DFT results

Crystal & Case & Method & Total spin magnetic moment of the cell [Bohr magnetons] & Largest atomic spin magnetic moment [Bohr magnetons] \\
\hline
GeMnP₂Se₆ & neutral Se vacancy defect in a sheet, 30-atom cell & PBE & 15 & 4.621 \\